Computed values

AlIn2P3 (C2/m), biaxially strained by +2.25% in the (001) plane, cell otherwise fixed by DFT-PBEsol -> calculated band gap E_g 0.00 eV
strontium cobalt tungstate (Fm-3m), biaxially strained by +1.6% in the (001) plane, cell otherwise fixed by DFT-PBEsol -> calculated band gap E_g 0.00 eV